ωB97M-V//ωB97X-D3(BJ) run on gaseous Mg(OH), name: hydroxomagnesium finished: Mg(3s) character of the attached electron's orbital at the anion's equilibrium geometry = 80 %, O(2p) character of the attached electron's orbital at the anion's equilibrium geometry = 4 %, added-electron orbital character not attributable to occupied free-atom shells (geometry-optimized anion) = 13 %, rms radius of the added electron's orbital at the anion equilibrium geometry = 2.4 angstrom
LAK on r²SCAN geometries run on a-In–Ga–Zn–O with cation ratio In:Ga:Zn = 1:3:2, O atom (bonded to 2 Ga and 1 Zn; 3.62 Å from the defect) at an O vacancy holding two H (charge +2; as one H on metal and a hydroxyl; the missing O was bonded to 2 Ga and 1 Zn; nearest metals Ga at 1.9 Å, Ga at 2.0 Å, Zn at 2.9 Å, Ga at 3.3 Å and Ga at 3.3 Å) (remark: such values missed their lab check; a learned potential made the glass) finished: ¹⁷O quadrupolar coupling constant C_Q = 5.54 MHz
r²SCAN+rVV10 run on polar orthorhombic (Pca21) ZrO2 with Mg on 6.25% of the cation sites and compensating vacancies on 3.12% of the O sites, stress-free, one quasi-random Zr30Mg2O62 cell, uniform polarization reversal with oxygen crossing the cation planes, through Pbcm (remark: this method missed its lab check; real films switch at far lower fields) finished: intrinsic switching field from the maximum slope of the energy path, forward = 19.9 MV/cm, Ec,int from the path's maximum slope, backward direction = 12.6 MV/cm
DD-r²SCAN run on zinc-blende InP in F-43m, Ru migration by the interstitial mechanism, path: the lowest for long-range travel, charge 0 (remark: a rival form or path lies close; the same calculation in r2SCAN missed its lab check) finished: minimum eigenvalue of ΔPij = Pij(saddle) − ⟨Pij(ground state)⟩, averaged over orientations, P being the elastic dipole tensor (positive for expansion) = -2.3 eV, intermediate principal value of the saddle-point elastic dipole tensor relative to the orientation-averaged ground state (positive = expansive) = 0.5 eV, maximum eigenvalue of the elastic dipole difference P_saddle − ⟨Pgs⟩, with ⟨ ⟩ the average over orientations (positive = expansive) = 4.4 eV
r²SCAN + dilute-defect thermodynamics with r²SCAN vibrations run on trinickel silicide in Pm-3m, native nickel interstitial, Ni-Ni dumbbell on the Ni site, approximately along ⟨100⟩ (remark: not checked against measurements; uses lower magnetic states in which it wasn't relaxed) finished: log10 of the equilibrium defect site fraction (per lattice site) at 400 °C, on-stoichiometry = -23.6, log₁₀ of the thermal-equilibrium defect concentration per lattice site at 400 °C for an 0.2 at.% Ni excess = -22.5, log₁₀ of the thermal-equilibrium defect concentration per lattice site at 400 °C for an 0.2 at.% Si excess = -24.7
RPBE//rev-vdW-DF2 run on MoO2Br2 adsorbed on Si-terminated Mo3Si(110) (remark: the same calculation in rev-vdW-DF2 missed its lab check on binding energies) finished: harmonic Gibbs free energy of adsorption at 10 Pa and 200 °C = 0.15 eV, harmonic Gibbs free energy of adsorption at 10 Pa and 300 °C = 0.45 eV, harmonic Gibbs free energy of adsorption at 10 Pa and 400 °C = 0.74 eV
LDA on r²SCAN geometries run on zinc metal in P6_3/mmc, slip by 1/3[-1-123] on (11-22) (remark: not checked against measurements) finished: unstable stacking energy, atoms relaxed only perpendicular to the fault plane = 679 mJ/m²
r²SCAN+rVV10//rev-vdW-DF2 run on H2O adsorbed on Ru(0001) with a precoverage of 9.8 CO nm⁻², cell cross-section 1.02 nm^2 (remark: the same calculation in rev-vdW-DF2 missed its lab check on clean surfaces) finished: ΔE_ads (negative for stable adsorption) = -1.25 eV, E_ads − E_ads(clean surface), positive if weaker = -0.50 eV
ωB97M-V//PBE0-D3(BJ) run on gas-phase reaction ZrCl3(dmae) → ZrCl3 + dmae, dmae: 2-dimethylaminoethoxo (remark: not checked against measurements) finished: bond strength as the dissociation enthalpy at T = 298 K = 543.6 kJ mol⁻¹, ΔG_rxn at 298 K and 1 bar = 481 kJ mol⁻¹, ΔG_rxn at 500 K and 1 bar = 438 kJ mol⁻¹, ΔG_rxn at 700 K and 1 bar = 397 kJ mol⁻¹
r²SCAN-D4/SMD//B3LYP-D4 with 12 explicit outer waters run on the aqueous half-reaction [Cu(CH3S)(H2O)4]⁺ + e⁻ ⇌ [Cu(CH3S)(H2O)2] + 2 H2O, ligand, in any protonation state: methanethiolate (remark: the method's mean absolute error on like measurements is 0.30 V; a structure keeps a stray imaginary mode) finished: standard reduction potential E° versus the standard hydrogen electrode = 0.10 V
scalar-relativistic r²SCAN run on free pair of neutral vanadium and niobium atoms, lowest-lying electronic state obtained finished: highest occupied orbital eigenvalue εH at 0.6 Å = -3.07 eV, highest occupied orbital eigenvalue εH at 0.7 Å = -2.80 eV, highest occupied orbital eigenvalue εH at 0.8 Å = -2.96 eV, highest occupied orbital eigenvalue εH at 0.9 Å = -4.38 eV, highest occupied orbital eigenvalue εH at 1 Å = -5.48 eV, highest occupied orbital eigenvalue εH at 1.1 Å = -4.14 eV
PBEsol on r²SCAN+rVV10 geometries run on Ruddlesden-Popper Sr3Ti2O7 with 1 La for Sr and 1 Al for Ti in 2 formula units, lowest arrangement found, stress-free, space group Amm2, the ideal Ruddlesden-Popper cell's axes a ≤ b (remark: not checked against measurements) finished: average Born effective charge of Ti along the a axis = 6.54 e, bb component of the Born effective charge tensor averaged over Ti sites = 6.54 e, site-averaged BEC of Ti along c = 5.59 e, average Born effective charge of Al along the a axis = 3.84 e, bb component of the Born effective charge tensor averaged over Al sites = 3.84 e, site-averaged BEC of Al along c = 3.42 e